Calculated properties

orthorhombic FeB4 (#58), C(B) (6-fold site), 1 in 32 | HSE06 | density of states within about 0.4 eV of the Fermi level: 0.093 states/eV per atom
Mg2NiCu3 (R-3m) | BLYP | density of states within about 0.4 eV of the Fermi level: 0.382 states/eV per atom
rhombohedral Mg4Pd3 (#148), Li(Pd), 1 in 12 | vdW-DF3-opt1 (remark: doubtful) | density of states within about 0.4 eV of the Fermi level: 0.382 states/eV per atom
orthorhombic CaZrN2 (#74) | r2SCAN-L | density of states within about 0.4 eV of the Fermi level: 0.115 states/eV per atom
tetragonal PtPd9Sn2 (#123), Pb(Sn), 1 in 8 | r2SCAN | density of states within about 0.4 eV of the Fermi level: 0.854 states/eV per atom
cubic ScCu4Al (#216), neutral Cu(Sc), 24-atom cell | PBEsol | density of states within about 0.4 eV of the Fermi level: 0.382 states/eV per atom
Y3Ag8 (C2/m) | PBEsol | density of states within about 0.4 eV of the Fermi level: 0.475 states/eV per atom | shear modulus (Hill average): 23.31 GPa | Young's modulus (Hill average): 64.29 GPa | Poisson's ratio (Hill average): 0.379 | longitudinal speed of sound in a polycrystal: 3.713 km/s | transverse speed of sound in a polycrystal: 1.639 km/s
rhombohedral Pt4CuAl7 (#160), neutral Cu(Al) (site 1 of 7), 48-atom cell | HSE06 | density of states within about 0.4 eV of the Fermi level: 0.324 states/eV per atom